Q: What does DFT-r2SCAN give for calcium-doped HfO2 in the polar Pca2_1 phase, Ca on 6.25% of cation sites with compensating V_O on 3.12% of O sites (clamped to the polar phase's (001) plane at 0% biaxial strain, in its own lowest orientation, one quasi-random Hf30Ca2O62 cell) (remark: not checked against measurements)?
A: The shortest edge of the pseudocubic cell is 5.034 Å, the middle edge of the pseudocubic cell is 5.100 Å and the longest edge of the pseudocubic cell is 5.257 Å.

Q: What does DFT-PBEsol give for Sc/Mo co-doped orthorhombic Pbcn HfO2 with 6.25% Sc and 3.12% Mo on the cation sites (stress-free, one quasi-random Hf29Sc2MoO64 cell) (remark: not checked against measurements)?
A: The shortest edge of the pseudocubic cell is 4.893 Å, the middle edge of the pseudocubic cell is 5.193 Å and the longest edge of the pseudocubic cell is 5.714 Å.

Q: What does DFT-r2SCAN give for Hf0.5Zr0.5O2, tetragonal, S.G. P42/nmc, 12.5% of cation sites occupied by Ti (clamped to the polar phase's (001) plane at -2% biaxial strain, in its own lowest orientation, one quasi-random Hf14Zr14Ti4O64 cell) (remark: not checked against measurements; the tetragonal cell is distorted, and is tetragonal only on average)?
A: The shortest edge of the pseudocubic cell is 4.909 Å, the middle edge of the pseudocubic cell is 5.161 Å and the longest edge of the pseudocubic cell is 5.305 Å.

Task: estimate the DFT-r2SCAN result for polar orthorhombic (Pca21) ZrO2 with Gd on 12.5% of the cation sites and compensating vacancies on 3.12% of the O sites (clamped to the polar phase's (001) plane at +2% biaxial strain, in its own lowest orientation, one quasi-random Zr28Gd4O62 cell) (remark: not checked against measurements).
Answer: shortest edge of the pseudocubic cell 5.069 Å, middle edge of the pseudocubic cell 5.224 Å and longest edge of the pseudocubic cell 5.415 Å

Q: What does DFT (LDA) give for tetragonal (P42/nmc) ZrO2 with Si on 3.12% of the cation sites and Ce on 3.12% of the cation sites (stress-free, one quasi-random Zr30SiCeO64 cell) (remark: not checked against measurements)?
A: The shortest edge of the pseudocubic cell is 5.046 Å, the middle edge of the pseudocubic cell is 5.047 Å and the longest edge of the pseudocubic cell is 5.075 Å.

Task: estimate the r2SCAN+rVV10 result for Ga:ZrO2 in the antipolar Pbca phase, 6.25 cation% Ga, with compensating V_O on 1.56% of O sites (clamped to the polar phase's (111) plane at +3% biaxial strain, in its own lowest orientation, one quasi-random Zr30Ga2O63 cell) (remark: not checked against measurements).
Answer: shortest edge of the pseudocubic cell 5.098 Å, middle edge of the pseudocubic cell 5.141 Å and longest edge of the pseudocubic cell 5.294 Å

Q: What does r2SCAN+rVV10 give for antipolar orthorhombic (Pbca) Hf0.5Zr0.5O2 with La on 6.25% of the cation sites, Ce on 3.12% of the cation sites and compensating vacancies on 1.56% of the O sites (stress-free, one quasi-random Zr15Hf14La2CeO63 cell) (remark: not checked against measurements)?
A: The shortest edge of the pseudocubic cell is 5.056 Å, the middle edge of the pseudocubic cell is 5.135 Å and the longest edge of the pseudocubic cell is 5.275 Å.

Task: estimate the DFT-PBEsol result for Al-P co-doped m-HfO2 (P21/c), 3.12 cat% Al and 3.12 cat% P (stress-free, one quasi-random Hf30AlPO64 cell) (remark: not checked against measurements).
Answer: shortest edge of the pseudocubic cell 5.106 Å, middle edge of the pseudocubic cell 5.116 Å and longest edge of the pseudocubic cell 5.304 Å

Q: What does DFT-PBEsol give for gallium-doped Hf0.5Zr0.5O2 in the polar Pca2_1 phase, Ga on 12.5% of cation sites with compensating V_O on 3.12% of O sites (clamped to the polar phase's (001) plane at +2% biaxial strain, in its own lowest orientation, one quasi-random Hf14Zr14Ga4O62 cell) (remark: not checked against measurements)?
A: The shortest edge of the pseudocubic cell is 4.962 Å, the middle edge of the pseudocubic cell is 5.114 Å and the longest edge of the pseudocubic cell is 5.349 Å.

Q: What does DFT-PBEsol give for tetragonal (P42/nmc) ZrO2 with N on 1.56% of the anion sites and Cl on 1.56% of the anion sites (stress-free, Zr32O62NCl cell) (remark: not checked against measurements; the tetragonal cell has distorted in this method)?
A: The shortest edge of the pseudocubic cell is 5.108 Å, the middle edge of the pseudocubic cell is 5.122 Å and the longest edge of the pseudocubic cell is 5.209 Å.

Task: estimate the DFT-HSE06 result for K-doped m-HfO2 (P21/c), 6.25 cat% K, with 4.69% compensating O vacancies (stress-free, one quasi-random Hf30K2O61 cell) (remark: not checked against measurements).
Answer: shortest edge of the pseudocubic cell 5.128 Å, middle edge of the pseudocubic cell 5.201 Å and longest edge of the pseudocubic cell 5.324 Å

Q: What does r2SCAN+rVV10 give for antipolar orthorhombic (Pbca) Hf0.5Zr0.5O2 with uncompensated vacancies on 1.56% of the O sites (clamped to the polar phase's (111) plane at 0% biaxial strain, in its own lowest orientation, one quasi-random Hf16Zr16O63 cell) (remark: not checked against measurements)?
A: The shortest edge of the pseudocubic cell is 5.022 Å, the middle edge of the pseudocubic cell is 5.057 Å and the longest edge of the pseudocubic cell is 5.243 Å.

Task: estimate the DFT-r2SCAN result for Sc:Hf0.5Zr0.5O2 in the antipolar Pbca phase, 12.5 cation% Sc, with compensating V_O on 3.12% of O sites (clamped to the polar phase's (001) plane at -2% biaxial strain, in its own lowest orientation, one quasi-random Hf14Zr14Sc4O62 cell) (remark: not checked against measurements).
Answer: shortest edge of the pseudocubic cell 4.953 Å, middle edge of the pseudocubic cell 5.130 Å and longest edge of the pseudocubic cell 5.240 Å

Q: What does r2SCAN+rVV10 give for the orthorhombic antipolar polymorph of Hf0.5Zr0.5O2 with Pbca symmetry (clamped to the polar phase's (011) plane at -1% biaxial strain, in its own lowest orientation, one quasi-random Hf16Zr16O64 cell) (remark: not checked against measurements)?
A: The shortest edge of the pseudocubic cell is 5.014 Å, the middle edge of the pseudocubic cell is 5.061 Å and the longest edge of the pseudocubic cell is 5.198 Å.

Task: estimate the DFT-r2SCAN result for barium-doped ZrO2 in the polar Pca2_1 phase, Ba on 6.25% of cation sites with compensating V_O on 3.12% of O sites (clamped to the polar phase's (111) plane at -2% biaxial strain, in its own lowest orientation, one quasi-random Zr30Ba2O62 cell) (remark: not checked against measurements).
Answer: shortest edge of the pseudocubic cell 5.039 Å, middle edge of the pseudocubic cell 5.131 Å and longest edge of the pseudocubic cell 5.294 Å

Q: What does DFT-PBEsol give for monoclinic Hf0.5Zr0.5O2 (P21/c) with uncompensated O vacancies on 3.12% of O sites (clamped to the polar phase's (001) plane at -2% biaxial strain, in its own lowest orientation, one quasi-random Hf16Zr16O62 cell) (remark: not checked against measurements)?
A: The shortest edge of the pseudocubic cell is 4.935 Å, the middle edge of the pseudocubic cell is 5.134 Å and the longest edge of the pseudocubic cell is 5.335 Å.

Task: estimate the DFT-PBEsol result for titanium-doped o-HfO2 (Pbcn), dopant content 6.25% of cation sites (clamped to the polar phase's (001) plane at +1% biaxial strain, in its own lowest orientation, one quasi-random Hf30Ti2O64 cell) (remark: not checked against measurements).
Answer: shortest edge of the pseudocubic cell 5.049 Å, middle edge of the pseudocubic cell 5.271 Å and longest edge of the pseudocubic cell 5.551 Å

Task: estimate the DFT-PBEsol result for non-polar orthorhombic (Pbcn) HfO2 with Ti on 12.5% of the cation sites (clamped to the polar phase's (111) plane at +2% biaxial strain, in its own lowest orientation, one quasi-random Hf28Ti4O64 cell) (remark: not checked against measurements).
Answer: shortest edge of the pseudocubic cell 4.952 Å, middle edge of the pseudocubic cell 5.133 Å and longest edge of the pseudocubic cell 5.509 Å

Task: estimate the DFT (LDA) result for antipolar orthorhombic (Pbca) HfO2 with Y on 6.25% of the cation sites and compensating vacancies on 1.56% of the O sites (clamped to the polar phase's (001) plane at +3% biaxial strain, in its own lowest orientation, one quasi-random Hf30Y2O63 cell) (remark: not checked against measurements).
Answer: shortest edge of the pseudocubic cell 4.857 Å, middle edge of the pseudocubic cell 5.142 Å and longest edge of the pseudocubic cell 5.350 Å

Q: What does DFT-HSE06 give for tetragonal (P42/nmc) ZrO2 with Mg on 6.25% of the cation sites and Nb on 12.5% of the cation sites (stress-free, one quasi-random Zr26Nb4Mg2O64 cell) (remark: not checked against measurements; the tetragonal cell is distorted, and is tetragonal only on average)?
A: The shortest edge of the pseudocubic cell is 5.054 Å, the middle edge of the pseudocubic cell is 5.074 Å and the longest edge of the pseudocubic cell is 5.285 Å.

Q: What does DFT-PBEsol give for antipolar orthorhombic (Pbca) ZrO2 with Mg on 6.25% of the cation sites and compensating vacancies on 3.12% of the O sites (clamped to the polar phase's (001) plane at -2% biaxial strain, in its own lowest orientation, one quasi-random Zr30Mg2O62 cell) (remark: not checked against measurements)?
A: The shortest edge of the pseudocubic cell is 4.955 Å, the middle edge of the pseudocubic cell is 5.123 Å and the longest edge of the pseudocubic cell is 5.229 Å.

Q: What does r2SCAN+rVV10 give for erbium-doped ZrO2 in the polar Pca2_1 phase, Er on 6.25% of cation sites with compensating V_O on 1.56% of O sites (clamped to the polar phase's (001) plane at -2% biaxial strain, in its own lowest orientation, one quasi-random Zr30Er2O63 cell) (remark: not checked against measurements)?
A: The shortest edge of the pseudocubic cell is 4.974 Å, the middle edge of the pseudocubic cell is 5.173 Å and the longest edge of the pseudocubic cell is 5.303 Å.

Task: estimate the DFT-HSE06 result for P42/nmc tetragonal Hf0.5Zr0.5O2 containing 3.12% barium and 6.25% tantalum on the metal sites (stress-free, one quasi-random Zr15Hf14Ta2BaO64 cell) (remark: not checked against measurements; the tetragonal cell is distorted, and is tetragonal only on average).
Answer: shortest edge of the pseudocubic cell 5.092 Å, middle edge of the pseudocubic cell 5.111 Å and longest edge of the pseudocubic cell 5.309 Å

Q: What does DFT-PBEsol give for nitrogen- and chlorine-codoped monoclinic ZrO2, space group P21/c, with N on 3.12% and Cl on 3.12% of anion sites (stress-free, Zr32O60N2Cl2 cell) (remark: not checked against measurements)?
A: The shortest edge of the pseudocubic cell is 5.163 Å, the middle edge of the pseudocubic cell is 5.256 Å and the longest edge of the pseudocubic cell is 5.291 Å.

Task: estimate the DFT-HSE06 result for Ba-W co-doped m-Hf0.5Zr0.5O2 (P21/c), 6.25 cat% Ba and 6.25 cat% W (stress-free, one quasi-random Hf14Zr14Ba2W2O64 cell) (remark: not checked against measurements).
Answer: shortest edge of the pseudocubic cell 5.155 Å, middle edge of the pseudocubic cell 5.216 Å and longest edge of the pseudocubic cell 5.448 Å

Q: What does DFT-PBEsol give for dual cation-doped m-ZrO2 (P21/c) with La on 6.25% and Sc on 6.25% of cation sites and charge-compensating vacancies on 3.12% of O sites (stress-free, one quasi-random Zr28La2Sc2O62 cell) (remark: not checked against measurements)?
A: The shortest edge of the pseudocubic cell is 5.168 Å, the middle edge of the pseudocubic cell is 5.218 Å and the longest edge of the pseudocubic cell is 5.303 Å.

Task: estimate the r2SCAN+rVV10 result for monoclinic (P21/c) HfO2 with Ba on 6.25% of the cation sites and compensating vacancies on 3.12% of the O sites (clamped to the polar phase's (111) plane at 0% biaxial strain, in its own lowest orientation, one quasi-random Hf30Ba2O62 cell) (remark: not checked against measurements; the monoclinic phase is strongly distorted).
Answer: shortest edge of the pseudocubic cell 5.079 Å, middle edge of the pseudocubic cell 5.176 Å and longest edge of the pseudocubic cell 5.389 Å

Q: What does r2SCAN+rVV10 give for P42/nmc tetragonal ZrO2 containing 6.25% magnesium and 6.25% molybdenum on the metal sites (stress-free, one quasi-random Zr28Mg2Mo2O64 cell) (remark: not checked against measurements)?
A: The shortest edge of the pseudocubic cell is 5.074 Å, the middle edge of the pseudocubic cell is 5.095 Å and the longest edge of the pseudocubic cell is 5.204 Å.

Q: What does DFT-PBEsol give for Pca2₁ HfO2 with La on 6.25% and Nb on 6.25% of the cation sites (clamped to the polar phase's (001) plane at 0% biaxial strain, in its own lowest orientation, one quasi-random Hf28La2Nb2O64 cell) (remark: not checked against measurements)?
A: The shortest edge of the pseudocubic cell is 5.056 Å, the middle edge of the pseudocubic cell is 5.078 Å and the longest edge of the pseudocubic cell is 5.252 Å.

Task: estimate the DFT (LDA) result for Eu-doped m-Hf0.5Zr0.5O2 (P21/c), 12.5 cat% Eu, with 3.12% compensating O vacancies (stress-free, one quasi-random Hf14Zr14Eu4O62 cell) (remark: not checked against measurements).
Answer: shortest edge of the pseudocubic cell 5.125 Å, middle edge of the pseudocubic cell 5.187 Å and longest edge of the pseudocubic cell 5.266 Å

Task: estimate the DFT-r2SCAN result for In:ZrO2 in the antipolar Pbca phase, 6.25 cation% In, with compensating V_O on 1.56% of O sites (clamped to the polar phase's (001) plane at -2% biaxial strain, in its own lowest orientation, one quasi-random Zr30In2O63 cell) (remark: not checked against measurements).
Answer: shortest edge of the pseudocubic cell 4.978 Å, middle edge of the pseudocubic cell 5.180 Å and longest edge of the pseudocubic cell 5.280 Å

Q: What does DFT-r2SCAN give for tetragonal (P42/nmc) HfO2 with La on 12.5% of the cation sites, Si on 6.25% of the cation sites and compensating vacancies on 3.12% of the O sites (stress-free, one quasi-random Hf26La4Si2O62 cell) (remark: not checked against measurements; the tetragonal cell is distorted, and is tetragonal only on average)?
A: The shortest edge of the pseudocubic cell is 5.136 Å, the middle edge of the pseudocubic cell is 5.186 Å and the longest edge of the pseudocubic cell is 5.193 Å.